DFT results

gas-phase reaction e + MoH₂F₂ → MoHF₂ + H⁺ + 2e
functional: ωB97M-V//ωB97X-D3(BJ)
remark: not checked against measurements; a ground state's spin is unsure
minimum energy thermochemically required for the reaction at 0 K: 16.03 eV

gas-phase dissociative ionization e⁻ + SiH3(nPr) → SiH3⁺ + nPr + 2 e⁻
functional: PBE0-D3(BJ)//ωB97X-D3(BJ)
remark: not checked against measurements
minimum energy thermochemically required for the reaction at 0 K: 11.67 eV